DFT results

According to PBEsol, Ti2TaNbB8 (space group Pmmm) (+3% biaxial strain in the (100) plane) has a longest distance from Nb to its first shell of neighbours of 2.497 Å and a strain normal to the (100) plane of -1.095 %.

According to r2SCAN, TaNbO4 (space group P21/c) (+1.2% biaxial strain in the (100) plane) has a longest distance from Nb to its first shell of neighbours of 2.104 Å and a strain normal to the (100) plane of -1.178 %.